First-principles data

## MgO (Fm-3m), Ca on Mg's site next to a vacancy of Mg, in the lowest form on its migration path
r2SCAN results
remark: not checked against measurements
lowest principal value of the defect elastic dipole, q = -2, Fermi energy at the valence-band maximum (expansion positive): 12.3 eV
middle eigenvalue of the elastic dipole tensor, charge state -2, EF at the valence band maximum (positive for lattice expansion): 14.1 eV
highest principal component of the elastic dipole tensor, P_max (charge state -2, Fermi level at the valence band maximum, positive for expansion of the host): 16.3 eV

## monoclinic ZrO2 (P2_1/c), F–Y defect pair (F_O–Y_Zr), in its lowest form at each charge
HSEsol results
remark: not checked against measurements
lowest eigenvalue of the elastic dipole tensor in charge state 0 (positive for lattice expansion): 4.6 eV
middle principal value of the elastic dipole tensor Pij at q = 0 (positive = expands the crystal): 7.8 eV
elastic dipole tensor, max. principal value (q = 0, > 0 for expansion): 11.4 eV

## hexagonal GaN, S–vacancy defect pair (S_N–V_Ga), in its lowest form at each charge
HSE06 results
remark: the spin is unsure; not checked against measurements
lowest principal value of the defect elastic dipole, q = +1, Fermi energy at the valence-band maximum (expansion positive): 7.1 eV
middle eigenvalue of the elastic dipole tensor, charge state +1, EF at the valence band maximum (positive for lattice expansion): 16.2 eV
highest principal component of the elastic dipole tensor, P_max (charge state +1, Fermi level at the valence band maximum, positive for expansion of the host): 16.2 eV

## cubic GaAs, interstitial Ni (Ni_i), in the lowest form on its migration path
HSE06 results
remark: the same calculation in r2SCAN missed its lab check
lowest eigenvalue of the elastic dipole tensor in charge state 0 (positive for lattice expansion): 2.2 eV
middle principal value of the elastic dipole tensor Pij at q = 0 (positive = expands the crystal): 2.2 eV
elastic dipole tensor, max. principal value (q = 0, > 0 for expansion): 4.6 eV

## w-AlN, Ti–Y defect pair (Ti_Al–Y_Al), in its lowest form at each charge
HSE06 results
remark: not checked against measurements
lowest principal value of the defect elastic dipole, q = -1, Fermi energy at the valence-band maximum (expansion positive): 7.3 eV
middle eigenvalue of the elastic dipole tensor, charge state -1, EF at the valence band maximum (positive for lattice expansion): 34.8 eV
highest principal component of the elastic dipole tensor, P_max (charge state -1, Fermi level at the valence band maximum, positive for expansion of the host): 35.3 eV

## alpha-Al2O3 (R-3c), Zn on Al's site next to interstitial Cu, in its lowest form at each charge
HSE06 results
remark: not checked against measurements
lowest eigenvalue of the elastic dipole tensor in charge state 0 (positive for lattice expansion): 25.1 eV
middle principal value of the elastic dipole tensor Pij at q = 0 (positive = expands the crystal): 25.1 eV
elastic dipole tensor, max. principal value (q = 0, > 0 for expansion): 27.0 eV

## diamond cubic Si (Fd-3m), Se on Si's site next to Te on Si's site, in its lowest form at each charge
DD-r2SCAN results
lowest eigenvalue of the elastic dipole tensor in charge state 0 (positive for lattice expansion): 8.8 eV
middle principal value of the elastic dipole tensor Pij at q = 0 (positive = expands the crystal): 8.8 eV
elastic dipole tensor, max. principal value (q = 0, > 0 for expansion): 11.5 eV

## monoclinic HfO2 (P21/c), F on O's site next to Sc on Hf's site, in its lowest form at each charge
HSEsol results
remark: not checked against measurements
lowest eigenvalue of the elastic dipole tensor in charge state 0 (positive for lattice expansion): -2.7 eV
middle principal value of the elastic dipole tensor Pij at q = 0 (positive = expands the crystal): 0.4 eV
elastic dipole tensor, max. principal value (q = 0, > 0 for expansion): 2.0 eV

## 4H-SiC (P6_3mc), C–Ga defect pair (C_Si–Ga_Si), in its lowest form at each charge
DD-r2SCAN results
remark: not checked against measurements
lowest principal value of the defect elastic dipole, q = -1, Fermi energy at the valence-band maximum (expansion positive): -10.2 eV
middle eigenvalue of the elastic dipole tensor, charge state -1, EF at the valence band maximum (positive for lattice expansion): -9.4 eV
highest principal component of the elastic dipole tensor, P_max (charge state -1, Fermi level at the valence band maximum, positive for expansion of the host): -4.3 eV

## A-type La2O3, Hf–N defect pair (Hf_La–N_O), in its lowest form at each charge
r2SCAN results
remark: the supercell may bias an open shell's anisotropy; not checked against measurements
lowest principal value of the defect elastic dipole, q = -1, Fermi energy at the valence-band maximum (expansion positive): -5.3 eV
middle eigenvalue of the elastic dipole tensor, charge state -1, EF at the valence band maximum (positive for lattice expansion): -0.9 eV
highest principal component of the elastic dipole tensor, P_max (charge state -1, Fermi level at the valence band maximum, positive for expansion of the host): 1.9 eV

## α-quartz SiO2 (P3221), F on O's site next to Sn on Si's site, in its lowest form at each charge
HSE06 results
remark: not checked against measurements
lowest principal value of the defect elastic dipole, q = +1, Fermi energy at the valence-band maximum (expansion positive): -4.5 eV
middle eigenvalue of the elastic dipole tensor, charge state +1, EF at the valence band maximum (positive for lattice expansion): 0.3 eV
highest principal component of the elastic dipole tensor, P_max (charge state +1, Fermi level at the valence band maximum, positive for expansion of the host): 7.6 eV

## bixbyite In2O3 (Ia-3), Mg–Si defect pair (Mg_In–Si_In), in its lowest form at each charge
r2SCAN results
remark: not checked against measurements
lowest eigenvalue of the elastic dipole tensor in charge state 0 (positive for lattice expansion): -16.8 eV
middle principal value of the elastic dipole tensor Pij at q = 0 (positive = expands the crystal): -13.6 eV
elastic dipole tensor, max. principal value (q = 0, > 0 for expansion): -9.3 eV

## wurtzite ZnO, Na–Na defect pair (Na_Zn–Na_Zn), in its lowest form at each charge
DD-r2SCAN results
remark: not checked against measurements
lowest principal value of the defect elastic dipole, q = -1, Fermi energy at the valence-band maximum (expansion positive): 9.2 eV
middle eigenvalue of the elastic dipole tensor, charge state -1, EF at the valence band maximum (positive for lattice expansion): 12.1 eV
highest principal component of the elastic dipole tensor, P_max (charge state -1, Fermi level at the valence band maximum, positive for expansion of the host): 12.5 eV

## diamond-cubic Ge, Al–P defect pair (Al_Ge–P_Ge), in its lowest form at each charge
r2SCAN results
lowest eigenvalue of the elastic dipole tensor in charge state 0 (positive for lattice expansion): -1.6 eV
middle principal value of the elastic dipole tensor Pij at q = 0 (positive = expands the crystal): -1.0 eV
elastic dipole tensor, max. principal value (q = 0, > 0 for expansion): -1.0 eV

## cubic BAs, Cr-on-B substitution (Cr_B), in its lowest form at each charge
r2SCAN results
remark: not checked against measurements
lowest principal value of the defect elastic dipole, q = -1, Fermi energy at the valence-band maximum (expansion positive): 7.1 eV
middle eigenvalue of the elastic dipole tensor, charge state -1, EF at the valence band maximum (positive for lattice expansion): 18.2 eV
highest principal component of the elastic dipole tensor, P_max (charge state -1, Fermi level at the valence band maximum, positive for expansion of the host): 18.2 eV

## β-Ga2O3 (C2/m), In–Ga defect pair (In_Ga–Ga_i), in its lowest form at each charge
r2SCAN results
remark: not checked against measurements
lowest principal value of the defect elastic dipole, q = +1, Fermi energy at the valence-band maximum (expansion positive): 29.4 eV
middle eigenvalue of the elastic dipole tensor, charge state +1, EF at the valence band maximum (positive for lattice expansion): 31.2 eV
highest principal component of the elastic dipole tensor, P_max (charge state +1, Fermi level at the valence band maximum, positive for expansion of the host): 37.4 eV

## ZrSiO4 (I4_1/amd), F–N defect pair (F_O–N_O), in its lowest form at each charge
HSE06 results
remark: the supercell may bias an open shell's anisotropy; not checked against measurements
lowest principal value of the defect elastic dipole, q = +1, Fermi energy at the valence-band maximum (expansion positive): -0.4 eV
middle eigenvalue of the elastic dipole tensor, charge state +1, EF at the valence band maximum (positive for lattice expansion): 6.3 eV
highest principal component of the elastic dipole tensor, P_max (charge state +1, Fermi level at the valence band maximum, positive for expansion of the host): 10.9 eV

## rock-salt ZrN (Fm-3m), Pd on Zr's site next to a vacancy of Zr, in the lowest form on its migration path
RPBE results
remark: a rival form or path lies close; not checked against measurements
algebraically smallest eigenvalue of Pij, the elastic dipole tensor (positive if the crystal expands): -1.3 eV
intermediate principal elastic dipole component (sign convention: positive = expansive): 2.8 eV
largest principal value of the elastic dipole tensor (positive for lattice expansion): 3.4 eV

## zircon-type HfSiO4, La–P defect pair (La_Hf–P_Si), in its lowest form at each charge
HSEsol results
remark: not checked against measurements
lowest principal value of the defect elastic dipole, q = -2, Fermi energy at the valence-band maximum (expansion positive): 29.2 eV
middle eigenvalue of the elastic dipole tensor, charge state -2, EF at the valence band maximum (positive for lattice expansion): 33.1 eV
highest principal component of the elastic dipole tensor, P_max (charge state -2, Fermi level at the valence band maximum, positive for expansion of the host): 41.2 eV

## sinoite (Si2N2O), B–C defect pair (B_Si–C_N), in its lowest form at each charge
r2SCAN results
remark: the supercell may bias an open shell's anisotropy; not checked against measurements
lowest principal value of the defect elastic dipole, q = -1, Fermi energy at the valence-band maximum (expansion positive): -2.8 eV
middle eigenvalue of the elastic dipole tensor, charge state -1, EF at the valence band maximum (positive for lattice expansion): -0.9 eV
highest principal component of the elastic dipole tensor, P_max (charge state -1, Fermi level at the valence band maximum, positive for expansion of the host): 1.2 eV

## rutile SnO2 (P4_2/mnm), Al–Zn defect pair (Al_Sn–Zn_Sn), in its lowest form at each charge
HSE06 results
remark: the supercell may bias an open shell's anisotropy; not checked against measurements
lowest principal value of the defect elastic dipole, q = -2, Fermi energy at the valence-band maximum (expansion positive): -11.2 eV
middle eigenvalue of the elastic dipole tensor, charge state -2, EF at the valence band maximum (positive for lattice expansion): -7.1 eV
highest principal component of the elastic dipole tensor, P_max (charge state -2, Fermi level at the valence band maximum, positive for expansion of the host): -2.1 eV

## zinc blende SiGe, Fe-on-Si substitution (Fe_Si), an ordered alloy, in its lowest form at each charge
DD-r2SCAN results
remark: the spin is unsure; not checked against measurements
lowest eigenvalue of the elastic dipole tensor in charge state 0 (positive for lattice expansion): -3.8 eV
middle principal value of the elastic dipole tensor Pij at q = 0 (positive = expands the crystal): 4.0 eV
elastic dipole tensor, max. principal value (q = 0, > 0 for expansion): 4.0 eV

## quartz-type GeO2, interstitial Cl (Cl_i), in the lowest form on its migration path
HSE06 results
remark: a rival form or path lies close; not checked against measurements
lowest principal value of the defect elastic dipole, q = -1, Fermi energy at the valence-band maximum (expansion positive): 5.2 eV
middle eigenvalue of the elastic dipole tensor, charge state -1, EF at the valence band maximum (positive for lattice expansion): 7.4 eV
highest principal component of the elastic dipole tensor, P_max (charge state -1, Fermi level at the valence band maximum, positive for expansion of the host): 9.8 eV

## zinc blende CdTe, Cl–vacancy defect pair (Cl_Te–V_Cd), in its lowest form at each charge
r2SCAN results
remark: not checked against measurements
lowest principal value of the defect elastic dipole, q = +1, Fermi energy at the valence-band maximum (expansion positive): -5.7 eV
middle eigenvalue of the elastic dipole tensor, charge state +1, EF at the valence band maximum (positive for lattice expansion): -0.9 eV
highest principal component of the elastic dipole tensor, P_max (charge state +1, Fermi level at the valence band maximum, positive for expansion of the host): 0.4 eV

## β-Si3N4 (P6_3/m), C–C defect pair (C_Si–C_Si), in its lowest form at each charge
r2SCAN results
remark: not checked against measurements
lowest principal value of the defect elastic dipole, q = -2, Fermi energy at the valence-band maximum (expansion positive): -25.7 eV
middle eigenvalue of the elastic dipole tensor, charge state -2, EF at the valence band maximum (positive for lattice expansion): -8.7 eV
highest principal component of the elastic dipole tensor, P_max (charge state -2, Fermi level at the valence band maximum, positive for expansion of the host): 0.8 eV

## HfZrO4 (Pc), Sr–W defect pair (Sr_Hf–W_Hf), an ordered alloy, in its lowest form at each charge
DD-r2SCAN results
remark: the supercell may bias an open shell's anisotropy; not checked against measurements
lowest principal value of the defect elastic dipole, q = -1, Fermi energy at the valence-band maximum (expansion positive): 9.9 eV
middle eigenvalue of the elastic dipole tensor, charge state -1, EF at the valence band maximum (positive for lattice expansion): 14.4 eV
highest principal component of the elastic dipole tensor, P_max (charge state -1, Fermi level at the valence band maximum, positive for expansion of the host): 19.2 eV

## rhombohedral LaAlO3 (R-3c), Cl on O's site next to a vacancy of O, in the lowest form on its migration path
PBEsol results
remark: rough, as the host's stress is far from linear; the pair may not be bound; a rival form or path lies close; not checked against measurements
lowest principal value of the defect elastic dipole, q = +3, Fermi energy at the valence-band maximum (expansion positive): 16.2 eV
middle eigenvalue of the elastic dipole tensor, charge state +3, EF at the valence band maximum (positive for lattice expansion): 17.9 eV
highest principal component of the elastic dipole tensor, P_max (charge state +3, Fermi level at the valence band maximum, positive for expansion of the host): 25.3 eV

## BN (F-43m), interstitial Ag (Ag_i), in the lowest form on its migration path
HSE06 results
remark: not checked against measurements
lowest principal value of the defect elastic dipole, q = +1, Fermi energy at the valence-band maximum (expansion positive): 45.3 eV
middle eigenvalue of the elastic dipole tensor, charge state +1, EF at the valence band maximum (positive for lattice expansion): 59.7 eV
highest principal component of the elastic dipole tensor, P_max (charge state +1, Fermi level at the valence band maximum, positive for expansion of the host): 59.7 eV